First-principles data

Formula, Space group, System, Theory, Result
InHg₂AgS₄, No. 8, "aluminum incorporated on the mercury sublattice (site 1 of 2), 1 in 8", PET-OMat-S (machine-learned potential), energy of substitution -1.9 eV
Pd₃Se₄, No. 166, "neutral selenium on the palladium site (next to 6 Se), 28-atom cell", DFT-LDA, DOS within ~0.4 eV of E_F 0.440 states/eV per atom
EuI₂ (010), No. 14, 8.1 Å film, HSE06 hybrid DFT, calculated band gap 3.0 eV
SnSr₂O₄, No. 138, "palladium incorporated on the tin sublattice, 1 in 4", r2SCAN+rVV10, energy of substitution 4.3 eV